Simulation summary

crystal	space group	method	result
hexagonal Ge2Sb2Te5	P-3m1	r2SCAN+rVV10	VBM-referenced center of mass of the occupied Sb 5p partial DOS -4.23 eV; number of electrons in occupied 5s states per Te atom 1.8; VBM-referenced center of mass of the occupied Te 5s partial DOS -11.50 eV; number of electrons in occupied 5p states per Te atom 4.2; VBM-referenced center of mass of the occupied Te 5p partial DOS -3.04 eV
Na4AgAuAs2	C2/m	r²SCAN	shortest Au–As bond length 2.51 Å; shortest Ag–As bond length 2.54 Å; shortest Na–As bond length 3.00 Å
CrInSe4Zn	Imma	r²SCAN	K0 70 GPa
AgAuS4	P2/c	HSE	calculated smallest direct gap 1.57 eV; calculated fundamental gap including spin–orbit effects 1.05 eV; calculated minimum vertical band gap in the presence of SOC 1.59 eV